Simulation summary

elementary step Ir(CH2CHCH2)(CO)3* + H* ⟶ Ir(CO)3* + CH3CHCH2* on H-precovered Ir(211) at 5.5 H per nm², simulation cell of 1.82 nm² in the surface plane
functional: harmonic transition-state theory on RPBE//rev-vdW-DF2
remark: an adsorbed state may be short-lived; it may split as it lands; only an estimate, as no saddle converged; may be too fast, as any rise to the separated fragments isn't counted
base-10 logarithm of the per-site forward rate constant in s⁻¹ at 200 °C and unit coverages: 5.1
base-10 logarithm of the per-site forward rate constant in s⁻¹ at 300 °C and unit coverages: 6.4
base-10 logarithm of the per-site forward rate constant in s⁻¹ at 400 °C and unit coverages: 7.3

reaction Al(Me-amd)(C2H5)2* → Al(Me-amd)(C2H5)* + C2H5* on Al/Cu-terminated θ-CuAl2(101), Me-amd: N,N'-dimethylacetamidinate
functional: optB88-vdW//rev-vdW-DF2
remark: this method puts whole depositions too far uphill
surface reaction energy ΔE, each adsorbate in its own cell: -0.16 eV

MoCl5 adsorbed on Si-terminated Mo3Si(110) precovered with 14.8 H per nm², 1.35 nm² cell
functional: rev-vdW-DF2
remark: the layer rearranges into a higher form than its reference, and a lower one may exist
net charge of the adsorbed species by Bader analysis: -1.52 e
Δφ on adsorption: 0.40 eV
upper end of the adsorbate's harmonic vibrational spectrum: 341 cm⁻¹

P on Si's site near the interface of nitrided SiO2 on the polar faces of 4H-SiC, 3.3 Å into the 4H-SiC from interface 1, the Si face, (0001), of 4H-SiC against nitrided SiO2
functional: HSE
remark: one site in one model; shallow levels aren't counted
favoured charge state with the Fermi energy at the 4H-SiC VBM: 1 e
stable charge state at the CBM of 4H-SiC: -1 e